Formula & System & Method & Remark & Mean ICOHP of the intact back bonds to Co before the modification (surface Si bonded to 1 Br of the added atoms) [eV] & Mean ICOHP of the intact back bonds to Co after the modification (surface Si bonded to 1 Br of the added atoms) [eV] \\
\hline
initially bare CoSi2(111), ending in a Si-Co-Si trilayer, after adsorbing 3.6 Br per nm² & 1.10 nm² cell & r2SCAN+rVV10 & from a provisional projection & -2.43 & -2.26 \\